Calculated properties

| Compound | Symmetry | Case | Functional | Result |
|---|---|---|---|---|
| Ti2MnFeRh2Al2 | P-4m2 | neutral Mn-on-Rh antisite (site 1 of 2), 32-atom cell | DFT-PBEsol | density of states within about 0.4 eV of the Fermi level 0.695 states/eV per atom; spin polarisation near the Fermi level -52.46 %; net spin moment of the cell 5.502 μB; largest spin moment on one atom 1.679 μB |
| Zn3Rh2La | P6/mmm | - | DFT-r2SCAN | lattice constant a 5.421 Å; lattice constant c 4.111 Å |
| SrSnS2 | Pmc21 | Br substituting for S (next to 4 Sn and 2 Sr), 1 in 16 | DFT-HSE06 | calculated widest gap near the Fermi level 0.339 eV; calculated gap between filled and empty levels 0.000 eV |
| Ir2TaScCa | - | (100)-oriented slab, about 9 Å thick, with Rh for the outermost Ir | DFT-r2SCAN | net moment 0.09 μB per atom |